compound, symmetry, functional, result
monoclinic IrGa2O5, "P2/m, no. 10", r²SCAN, maximum local moment m_max 0.47 μ_B; spontaneous magnetization 0.04 T; absolute DOS spin polarization at E_F 15 %
monoclinic MnY4N5, "C2/m, no. 12", r²SCAN, volumetric mass density 5.91 g/cm^3; formation energy with respect to competing phases 11 meV/atom; atomization energy per atom 6.04 eV per atom
MAX-phase GaTi2N, -, "r2SCAN+DMFT at 600 K with a fixed double counting, paramagnetic", energy gap from paramagnetic DMFT 0.0 eV; ratio of the DMFT effective mass to the band mass 1.16; DMFT-calculated electronic heat capacity coefficient per f.u. 4.7 mJ/(mol K²); largest unscreened (instantaneous) local moment along one axis within DMFT 1.53 μ_B; largest long-lived local moment along one axis in paramagnetic DMFT 0.07 μ_B
trigonal Th2COTe, "P3m1, no. 156", r2SCAN+rVV10, net magnetic moment μ 0.00 μ_B/atom